Computed values

PBEsol predicts that Y₁₇Zr₂₀N₄₀ [#166] has an average surface energy of the equilibrium crystal shape of 1.03 J m-2, a Wulff area fraction of the main facet family of 56 %, a flatness of the Wulff construction of 2.36, an equilibrium crystal shape (ECS) elongation of 1, a sphericity (Wulff construction) of 0.75 and a formation energy of a 5 nm nanoparticle of -1.682 eV atom⁻¹.